Cd2Sn2AsSb3 [C2], Al substituting for Cd, 1 in 8 / DFT (r2SCAN) (remark: doubtful) / substitution energy E_sub 0.18 eV
MnPt6Y [P4/mmm], Zn substitutional on Pt (next to 4 Mn and 8 Pt), site fraction 1/24 / PET-OMat-S (machine-learned potential) / substitution energy E_sub -0.62 eV
beta-molybdenum diboride, Re substitutional on Mo, site fraction 1/8 / DFT (LDA) (remark: doubtful: it includes the strain energy of another functional's geometry) / substitution energy E_sub 0.73 eV
MgO3V [Cmcm], Mo substitutional on vanadium, site fraction 1/6 / DFT-PBEsol / substitution energy E_sub 2.69 eV